HSEsol gives the (11-20) surface of SrGa5 [P6/mmm] (11.4 Å film) a workfunction of 3.37 eV.
HSE06 hybrid DFT predicts that a (110)-oriented tetragonal MgYSc4 surface [P4/mmm] (9.4 Å thin film) has a workfunction of 2.87 eV.
HSE06 hybrid DFT gives a (11-20)-oriented trigonal Pd2AuAgSn4 surface [P-3m1] (10.4 Å thin film) a workfunction of 4.41 eV.
vdW-DF-cx predicts that the (100) surface of CaNiSiGe2 [I4mm] (8.4 Å film) has a workfunction of 4.23 eV.
r²SCAN+SOC gives a (110)-oriented tetragonal Ca2LaZn3 surface [P4/mmm] (10.2 Å thin film) a workfunction of 2.97 eV.
r²SCAN+SOC predicts that a (110)-oriented tetragonal TaPd surface [P4/mmm] (5.9 Å thin film) has a workfunction of 4.34 eV.
rev-vdW-DF2 predicts that a (100) thin film of CaNiCN (approximately 9 Å thick, indexed in the unit cell of the ordered structure) has a workfunction of 3.15 eV.
r2SCAN meta-GGA predicts that the (001) surface of ScTi3 [Pmmn] (10.4 Å film) has a workfunction of 3.39 eV.
r2SCAN meta-GGA gives a (11-20)-oriented hexagonal CaLaPt4In2 surface [P-6m2] (6.9 Å thin film) a workfunction of 3.60 eV.
GGA-PBEsol gives a (10-10)-oriented trigonal Pt2Ga2Al surface [P-3m1] (11.0 Å thin film) a workfunction of 4.87 eV.
TM gives a (101) thin film of molybdenum disilicide (roughly 12 angstroms thick) a workfunction of 5.02 eV.
GGA-PBEsol predicts that the (10-11) surface of AgCu2Al4 [R-3m] (12.0 Å film) has a workfunction of 4.31 eV.